First-principles data

PET-OMAD-S (machine-learned potential) run on Au3PSe4 [Pmn2_1, #31] finished: bulk modulus B0 = 41 GPa
PET-OMat-S (machine-learned potential) run on Ni2Ge3 [C2/c, #15] finished: bulk modulus B0 = 103 GPa
PBEsol run on Y3ScGa4O12 [Pm, #6], with the lattice vectors of Y3ScAl4O12 finished: bulk modulus B0 = 268 GPa
PET-OMat-S (machine-learned potential) run on Mg2GdLi [I4/mmm] (remark: doubtful) finished: bulk modulus B0 = 28 GPa
PET-OMat-S (machine-learned potential) run on ZrFe2Sb [P6_3/mmc, #194] (remark: not the ground state) finished: bulk modulus B0 = 125 GPa
PET-OMat-S (machine-learned potential) run on TlErS2 [P6_3/mmc, #194] finished: bulk modulus B0 = 46 GPa
PBEsol run on BaGeAs2O8 [C2/m, #12] finished: bulk modulus B0 = 65 GPa
AM05 run on ZnLi7 [Fm-3m, #225] finished: bulk modulus B0 = 22 GPa
PET-OMat-S (machine-learned potential) run on Ni5GeSi [P4/mmm, #123] finished: bulk modulus B0 = 184 GPa
PBEsol run on Ta3Ni [Pm-3n, #223], with the lattice vectors of Ta3Ru finished: bulk modulus B0 = 184 GPa
PET-OMat-S (machine-learned potential) run on W3Nb3Pt2 [Pmm2, #25] finished: bulk modulus B0 = 239 GPa
N12 run on NaAuSe [Cmme, #67] finished: bulk modulus B0 = 24 GPa
PBEsol run on W2CrMn [Fm-3m, #225] finished: bulk modulus B0 = 309 GPa
PBEsol run on Nb2Co3Cu [R-3m, #166] finished: bulk modulus B0 = 242 GPa
PET-OMat-S (machine-learned potential) run on MnCu2NiTe4 [P-42m, #111] finished: bulk modulus B0 = 21 GPa
PBEsol run on Mg2Ta2O7 [C2/m, #12] finished: bulk modulus B0 = 109 GPa